First-principles data

[a mean-field microkinetic model on r2SCAN+rVV10//rev-vdW-DF2 (worse than guessing on published processes)] thermal ALD cycle Ru(tmm)(CO)3 / purge / CH3CH(CH3)OH / purge for Ru on Ru(0001), doses: 10 Pa for 2 s then 100 Pa for 10 s, with 5 s purges, tmm: trimethylenemethane (remark: this model missed its lab check; the model has no sink for the precursor's carbon, so any that stays limits growth; unlimited, CVD-like growth from an endless supply of gas, with solid C favoured; the precursor alone deposits more if its residues can form a compound): net number of Ru atoms deposited per unit area per cycle at 400 °C = 0.18 atoms/nm²